Q: What does HSE06 on r2SCAN+rVV10 geometries give for a 180° ferroelectric domain wall lying in the (31$\bar{4}$0) plane of wurtzite GaN (IDB*-type boundary kinked every 3½ cells, advancing by displacement of its kinks, biaxially strained by +2% in the plane normal to the polar axis) (remark: not checked against measurements; small changes of the gap are unreliable)?
A: The computed band gap (of a single domain, on the supercell's k-mesh) is 2.9 eV, the computed band gap (with the walls, on the supercell's k-mesh) is 2.9 eV, the valence band edge relative to a single domain's is 0.04 eV and the conduction band edge relative to a single domain's is 0.02 eV.

Q: What does r2SCAN+rVV10 give for the etch step (*O)3Si(OH) + H2O(g) + H2O(g) → (*O)2Si(OH)2 + *OH + H2O(g) (H2O breaking the Si-O back bond, with a second H2O as the proton's relay) on amorphous SiO$_{2}$ with an OH coverage of 4.1 nm⁻² (Si site with initial Si–O bond lengths of 1.59, 1.61, 1.64 and 1.65 Å, cell area 1.45 nm²) (remark: one patch of a glass that a learned potential made; one site of one small amorphous model; the surface is metastable, as it has a lower form)?
A: The zero-point correction to the activation barrier (from the adsorbed state) is -0.06 eV, the zero-point correction to the transition-state energy (relative to the separated reactants) is 0.13 eV, the zero-point correction to the co-adsorption energy of both molecules before reaction is 0.19 eV and the zero-point correction to the reaction energy (from the separated reactants to the separated products) is 0.05 eV.

Q: What does r²SCAN give for a Ga atom (bonded to 5 O; 3.85 Å from the defect) at an O vacancy (charge +2; the missing O was bonded to 2 In and 2 Zn; nearest metals In at 2.2 Å, In at 2.4 Å, Zn at 2.7 Å, Zn at 2.9 Å and Zn at 3.1 Å) in melt-quenched amorphous InGaZnO$_{4}$ (quench rate 270 K/ps) (remark: not checked against measurements; a learned potential made the glass; without the cell's charged background, about 0.2 eV higher per unit of positive charge; with the core hole its sign may differ)?
A: The initial-state Ga 1s binding-energy shift (relative to its element's mean in the defect-free film) is -0.02 eV and the initial-state Ga 1s binding-energy shift (relative to the same atom without the defect) is 0.14 eV.

Task: estimate the r²SCAN result for an O atom (neighbours Ga at 1.89 Å (which has 4 O), Ga at 2.02 Å (5 O), In at 2.14 Å (5 O), In at 2.57 Å (5 O), In at 2.60 Å (6 O); 2.68 Å from the defect) at an O vacancy holding one H (charge -1; as H on metal; the missing O was bonded to 4 In; nearest metals In at 2.0 Å, In at 2.1 Å, In at 2.2 Å, In at 2.8 Å and Ga at 3.3 Å) in amorphous In-Ga oxide (In:Ga = 1:2) (remark: not checked against measurements; a learned potential made the glass; metals trap two of the electrons, and in HSE06 such forms are almost never as stable as charge +1; without the cell's charged background, about 0.2 eV higher per unit of positive charge; with the core hole its sign may differ).
Answer: initial-state O 1s binding-energy shift (relative to its element's mean in the defect-free film) -0.18 eV and initial-state O 1s binding-energy shift (relative to the same atom without the defect) -0.52 eV

Task: estimate the PBEsol on HSE06 geometries result for C on Si's site next to interstitial N in diamond cubic Si in Fd-3m (charge 0, spin 1/2, about C1 symmetry, nucleus: Si with 4 Si at 2.36 to 2.44 Å, 5.74 Å from the atom with the most spin).
Answer: net spin on the atom (in its Voronoi cell) 0.041 electrons

Q: What does r2SCAN+rVV10 give for Zn-Ta codoped zincblende AlN with 8.33% and 4.17% of the cations replaced, respectively (no applied stress, one SQS realization with cell contents Al$_{42}$Zn$_{4}$Ta$_{2}$N$_{48}$) (remark: not checked against measurements)?
A: The energy relative to the wurtzite phase is 82.1 meV per formula unit.

Task: estimate the r²SCAN result for the 14 Ga atoms in amorphous oxide with a metal composition of In:Ga:Zn = 2:1:2 (defect-free, melt-quenched sample 4) (remark: not checked against measurements; a learned potential made the glass).
Answer: standard deviation over atoms of the initial-state Ga 1s shift 0.19 eV, lowest initial-state Ga 1s binding-energy shift (relative to their mean) -0.34 eV and highest initial-state Ga 1s binding-energy shift (relative to their mean) 0.27 eV

Q: What does LAK on r2SCAN geometries give for an O atom (neighbours In at 2.16 Å (which has 5 O), In at 2.17 Å (4 O), In at 2.20 Å (5 O), In at 2.28 Å (6 O); 2.92 Å from the defect) at an O vacancy (charge +1; the missing O was bonded to 3 In; nearest metals In at 2.0 Å, In at 2.2 Å, In at 2.3 Å, In at 3.1 Å and In at 3.6 Å) in amorphous oxide with a metal composition of In:Ga:Zn = 10:1:1 (remark: not checked against measurements; a learned potential made the glass; it may ionize in a larger cell; this form is never the stable one in HSE06)?
A: The isotropic ¹⁷O hyperfine coupling is -61.4 MHz, the principal ¹⁷O hyperfine value (smallest in size) is -52.6 MHz, the principal ¹⁷O hyperfine value (middle in size) is -52.7 MHz and the principal ¹⁷O hyperfine value (largest in size) is -78.9 MHz.

Q: What does HSE06 on r2SCAN geometries give for an interstitial Sb in OSG (SiCOH) (a quarter of bridging linkages CH$_{2}$) (defect charge +1, E$_{F}$ at mid-gap, mean over cells (lowest-energy site in each)) (remark: not checked against measurements; the glass is a bond-switching model)?
A: The solution energy (against a free Sb atom) is 0.44 eV.

Task: estimate the rev-vdW-DF2 result for atomic H on the Cu(111) surface (the most weakly bound atom of an adsorbed layer of 9.9 H atoms/nm² (5 per cell), with the others left on the surface, most stable site).
Answer: height of H above the clean surface's top atoms 1.01 Å, distance from H to the nearest Cu 1.74 Å, distance from H to the nearest other H of the layer 3.88 Å and Bader charge of H -0.24 e

Task: estimate the ωB97M-V/SMD//B3LYP-D4 with no outer waters result for the aqueous conversion of [Cd(C3H4N2)(H2O)5]²⁺ (octahedral, singlet, ligand bound by 1 ring N, protonated at ring N) to [Cd(C3H4N2)(H2O)4]²⁺ (trigonal bipyramidal, singlet, ligand bound by 1 ring N, protonated at ring N) (balanced by liquid water; ligand, in any protonation state: imidazole) (remark: not checked against measurements).
Answer: standard Gibbs energy change at 25 °C 12.0 kJ/mol

Q: What does PBEsol (partly with r2SCAN force constants) + T-matrix and Boltzmann transport give for interstitial P in 3C-SiC in F-43m (charge +5, no free-carrier scattering, 1e20 defects/cm³) (remark: the same calculation in r2SCAN missed its lab check on dopants that give free carriers; the defect's scattering is probably a little low; may not be converged in the phonon mesh)?
A: The lattice thermal conductivity at 300 K (free paths limited by boundaries to 20 nm) is 24.4 W/(m K), the lattice thermal conductivity at 300 K (free paths limited by boundaries to 100 nm) is 46.0 W/(m K) and the lattice thermal conductivity at 300 K (free paths limited by boundaries to 1000 nm) is 71.4 W/(m K).

Q: What does HSE06 (partly with r2SCAN force constants) + T-matrix and Boltzmann transport give for the $\mathrm{O_{N}}$ defect in β-silicon nitride (N site at Wyckoff 2c (3-fold axis), q = -1, without phonon–carrier scattering, defect density 1e20 cm⁻³) (remark: the same calculation in r2SCAN missed its lab check on dopants that give free carriers; this method makes the pure crystal's conductivity far too high)?
A: The mean phonon-defect scattering rate from the mass change alone (2 THz) is 0.00063 ns⁻¹, the mean phonon-defect scattering rate from the mass change alone (3 THz) is 0.0044 ns⁻¹, the mean phonon-defect scattering rate from the mass change alone (4 THz) is 0.0091 ns⁻¹, the mean phonon-defect scattering rate from the mass change alone (6 THz) is 0.072 ns⁻¹, the mean phonon-defect scattering rate from the mass change alone (8 THz) is 0.43 ns⁻¹ and the mean phonon-defect scattering rate from the mass change alone (12 THz) is 4.3 ns⁻¹.

Task: estimate the scalar-relativistic Hartree-Fock result for a two-atom system of uncharged Mg and Cs in free space (lowest state found, classical two-body scattering using the repulsive portion of V(R), COM collision energy) (remark: not checked against measurements).
Answer: momentum-transfer cross section (at 100 eV) 4.43 Å², momentum-transfer cross section (at 300 eV) 2.42 Å², momentum-transfer cross section (at 1000 eV) 1.20 Å² and momentum-transfer cross section (at 3000 eV) 0.560 Å²

Q: What does r²SCAN give for InCu$_{4}$Ca in F$\bar{4}$3m, No. 216 (remark: not checked against measurements)?
A: The share of the projected density of states at the Fermi level (In s orbitals) is 2 % and the share of the projected density of states at the Fermi level (In p orbitals) is 41 %.

Task: estimate the GGA-PBEsol result for Cu substituting for Sc at the Σ5 (310)[001] symmetric tilt grain boundary in L12 Al3Sc (one solute atom per 1.06 nm²) (remark: not checked against measurements).
Answer: Rice-Wang change in the work of separation per solute atom (negative if embrittling) (solute left where the cleavage finds it) -0.14 eV